tetragonal Ti₂Mn₂Ir₂ZnAl (space group P4̄m2, No. 115); r2SCAN meta-GGA; avg. Bader vol. (Ti) 9.6 Å3; avg. Bader vol. (Mn) 12.8 Å3; avg. Bader vol. (Ir) 25.4 Å3; avg. Bader vol. (Zn) 12.4 Å3; avg. Bader vol. (Al) 6.7 Å3